With ωB97X-D3(BJ), we obtain for the saddle point for the gas-phase Ta(OH)2Br3 + H2O → Ta(OH)3Br2 + HBr protonolysis reaction (reaction step 2 of 2 on the singlet potential energy surface) a Ta-Br distance (bond that the reaction breaks) of 4.10 Å, a Ta-Br Mayer bond order (bond that the reaction breaks) of 0.04, a H-O distance (bond that the reaction breaks) of 1.22 Å, a H-O Mayer bond order (bond that the reaction breaks) of 0.42, a Ta-O distance (bond that the reaction forms) of 2.05 Å and a Ta-O Mayer bond order (bond that the reaction forms) of 0.73. With ωB97X-D3(BJ), we obtain for the gas-phase reaction TaBr5 + CH3SH → Ta(CH3S)Br4 + HBr a Ta-Br distance (reacting bond in the first reactant) of 2.46 Å, a Ta-Br Mayer bond order (reacting bond in the first reactant) of 1.15, a Hirshfeld charge on the Ta in the first reactant of 0.48 e, a H-S distance (reacting bond in the second reactant) of 1.34 Å and a H-S Mayer bond order (reacting bond in the second reactant) of 0.98.